crystal; space group; system; method; remark; ideal compressive strength σ_c (first local maximum in true stress) [GPa]; compressive engineering strain at peak stress [%]
HfO2; P21/c; baddeleyite structure, axes a < b < c, β = 100°, in compression along [100], other stresses relaxed; RPBE; not checked against measurements; 18.1; 12